Calculated properties

formula	symmetry	system	functional	remark	result
gaseous Hf(O)H2⁺	-	doublet, rearranged, cation of: dihydridooxohafnium	ωB97X-D3(BJ)	-	Hf–O distance 1.827 Å; shortest Hf–H distance 1.796 Å
beta-Si3N4	P63/m, #176	C interstitial defect, charge state +2	r²SCAN	-	Bader effective charge of an individual N atom at a distance of 3.1 Å from the defect center -2.31 e; Bader effective charge of an individual Si atom at a distance of 3.1 Å from the defect center 3.09 e; Bader effective charge of an individual N atom at a distance of 3.4 Å from the defect center -2.31 e
alpha-quartz SiO2	-	C-on-O substitution adjacent to a C-on-O substitution, charge -1, spin 1/2, about C1 symmetry, nucleus: Si with 3 O at 1.63 to 1.66 Å and 1 C at 1.80 Å, 2.83 Å from the atom with the most spin	PBEsol on HSE06 geometries	the isotropic part lacks core polarization	Fermi-contact hyperfine coupling a for silicon-29 20.5 MHz; b(²⁹Si) (A∥ = a + 2b) -2.91 MHz
Sb–La pair (neutral atoms, isolated)	-	different orbitals for different spins, lowest state found	scalar-relativistic r2SCAN	-	⟨S²⟩(R = 0.35 Å) 2.01; ⟨S²⟩(R = 0.4 Å) 2.01; ⟨S²⟩(R = 0.45 Å) 2.01; ⟨S²⟩(R = 0.5 Å) 2.01; ⟨S²⟩(R = 0.6 Å) 2.00; ⟨S²⟩(R = 0.7 Å) 0.00